First-principles data

Compound, Space group, Case, Theory, Remark, Result
Ca₂Mg₃Y, P4/mmm, "point defect Zn_Mg (14-fold site), 1 of 12 replaced", r2SCAN+SOC, -, "near-Fermi-level density of states (DOS, window half-width ≈ 0.4 eV) 0.830 states/eV per atom"
Na₄AuCoO₅, Cmcm, "neutral point defect Vac_Au, supercell size: 44 atoms", DFT (r2SCAN), doubtful, net μ_spin per cell 17 Bohr magnetons
MgNbRuAl, F4̄3m, "(110)-oriented surface, d_slab = 8.8 Å", HISS, -, electron work function 4.23 eV
KNa₃OBr₂, Immm, -, DFT-PBEsol, doubtful, average electronic part of the relative permittivity 2.977; polarization-averaged long-wavelength refractive index 1.726
L12 CrPt₃, -, "(111)-oriented surface, d_slab = 8.9 Å", hybrid DFT (HSE06), doubtful: it includes the strain energy of another functional's geometry, surface energy σ 1.67 J/m2
Pt₅Au₄, I4/mmm, -, hybrid DFT (HSE06), doubtful: it includes the strain energy of another functional's geometry, formation enthalpy 0.04 eV atom⁻¹
Mg2Zn3Al2, -, "(010) film, about 10 Å thick (on the ordered crystal's own axes)", DFT (r2SCAN), -, "near-Fermi-level density of states (DOS, window half-width ≈ 0.2 eV) 0.413 states/eV per atom"
PdAuSnSb, P3m1, "(112̄0)-oriented surface, d_slab = 4.2 Å", DFT-PBEsol, -, "near-Fermi-level density of states (DOS, window half-width ≈ 0.2 eV) 0.504 states/eV per atom"
SrCaIn₂Al₂Te₄Se₄, P2, -, DFT-PBEsol, -, me* 0.21 mₑ
V₄Ru₃Co, P4/mmm, "(110)-oriented surface, d_slab = 6.3 Å", DFT (r2SCAN), doubtful, electron work function 4.67 eV
NiZrP2, P4/nmm, -, PET-OMat-S (machine-learned potential), -, atomic volume 14.5 Å3/atom
Hf₅N₄, I4/m, "(100)-oriented surface, d_slab = 14.2 Å", BLYP, -, electron work function 2.01 eV
YHfCoAs2, P63mc, "(11-20) surface, 8.0 Å film", DFT-PBEsol, -, calculated energy gap 0.00 eV
Hf₂Ta₂NbC₅, I4/mmm, -, DFT-PBEsol, -, "near-Fermi-level density of states (DOS, window half-width ≈ 0.2 eV) 0.294 states/eV per atom; G_Hill 218.5 GPa; Hill-averaged Young's modulus 527.8 GPa; single-crystal elastic constant C11 578.2 GPa; single-crystal elastic constant C12 206.6 GPa; single-crystal elastic constant C13 112.9 GPa"
PtNiGe₂, P2₁/m, -, PET-OMat-S (machine-learned potential), -, atomic volume 15.3 Å3/atom
HgAsP, -, "(112̄0)-oriented film, ~9 Å thick, indexed on the ordered crystal's axes, outermost P replaced by N", HSE12s, -, "calculated direct gap Eg,dir 0.689 eV"